Simulation summary

According to rev-vdW-DF2, CH3N(ads) → CH2N(ads) + H(ads) on Al/Cu-terminated θ-CuAl2(101) has a transition-state C–H bond length for the bond being broken of 1.67 Å, a magnitude of the imaginary vibrational wavenumber at the saddle point, slab kept rigid of 780 cm^-1, a Bader charge on the adsorbate in the transition state (net) of -1.54 e and a zero-point energy correction to the forward activation energy of -0.19 eV.
According to rev-vdW-DF2, the bond-breaking step that turns adsorbed C2H4 into adsorbed CH2CH plus hydrogen adatom on Al/Ru-terminated RuAl(110) has a transition-state C–H bond length for the bond being broken of 1.58 Å, a magnitude of the imaginary vibrational wavenumber at the saddle point, slab kept rigid of 766 cm^-1, a Bader charge on the adsorbate in the transition state (net) of -0.60 e and a zero-point energy correction to the forward activation energy of -0.13 eV.
According to rev-vdW-DF2, the reaction ZrCp2Cl2* → Zr(cyclo[CCHCHCHCH])CpCl2* + H* on Si-terminated ZrSi2(021) (axes c < a < b) (remark: the barrier may be far too high, as the path may not begin at the reactant's lowest pose) has a transition-state C–H bond length for the bond being broken of 1.31 Å, a magnitude of the imaginary vibrational wavenumber at the saddle point, slab kept rigid of 46 cm^-1, a Bader charge on the adsorbate in the transition state (net) of -0.98 e and a zero-point energy correction to the forward activation energy of -0.19 eV.
At the rev-vdW-DF2 level, the reaction CH3CH2OH* → CH2CH2OH* + H* on Ru(0001) precovered with 2.9 tmm per nm² (1.02 nm² cell, tmm: trimethylenemethane) shows a transition-state C–H bond length for the bond being broken of 1.53 Å, a magnitude of the imaginary vibrational wavenumber at the saddle point, slab kept rigid of 948 cm^-1, a Bader charge on the adsorbate in the transition state (net) of -0.18 e and a zero-point energy correction to the forward activation energy of -0.13 eV.